DFT results

We ran rev-vdW-DF2 on monoclinic WMo3Te8 [Pm] (biaxial ε_∥ = -1.5%, (001) plane) and found that its calculated VBM–CBM gap is 0.0 eV.
When 8H-SiC [P6_3mc] (under uniaxial strain of -1.5% in the [11-20] direction) is calculated with r2SCAN, the calculated VBM–CBM gap is 2.0 eV. Measurements on unstrained SiC (8H, P63mc) find a band gap of 2.86 eV (indirect, exciton gap).